Calculated properties

ZrHfCSi (P4/mmm) by r2SCAN -> formation energy from the elements -0.50 eV atom⁻¹
cristobalite-type BPO4 (I-4) by r2SCAN -> formation energy from the elements -2.53 eV atom⁻¹
ScKO2 (R-3m) by PBEsol -> formation energy from the elements -2.86 eV atom⁻¹
InTe (Fm-3m) by PET-OMAD-S (machine-learned potential) -> formation energy from the elements -0.30 eV atom⁻¹; vs experimental value: InTe (I4/mcm): formation enthalpy = -17.2 kcal/mol (298 K)
Ga2CuLiTe4 (I-4) by PBEsol -> formation energy from the elements -0.40 eV atom⁻¹
In2BPSb2 (I-4m2) by PET-OMAD-S (machine-learned potential) -> formation energy from the elements 0.18 eV atom⁻¹
TiIn2 (P4/mmm) by LDA (remark: doubtful: it includes the strain energy of another functional's geometry) -> formation energy from the elements -0.10 eV atom⁻¹
potassium iododichloride (R-3m) by PBEsol -> formation energy from the elements -1.15 eV atom⁻¹